According to SevenNet-0+D3(BJ) (machine-learned potential), carbon substituting for nitrogen (CN) (next to 3 Al and 3 Sc) in ordered Sc0.5Al0.5N in No. 12 (1/24 substitution) has a substitution energy E_sub of 3.28 eV.
According to DFT (PBE), lithium substituting for sodium (LiNa) in ilmenite-type sodium bismuthate(V) (1/6 substitution) has a substitution energy E_sub of -0.04 eV.
According to DFT (LDA), bromine substituting for selenium (BrSe) (site 1 of 4) in ordered In0.75Ga0.25Se in No. 156 (1/16 substitution) (remark: doubtful: it includes the strain energy of another functional's geometry) has a substitution energy E_sub of 0.15 eV.
At the rev-vdW-DF2 level, zinc substituting for bismuth (ZnBi) in SnBiSbTe4 in No. 160 (1/4 substitution) shows a substitution energy E_sub of 0.35 eV.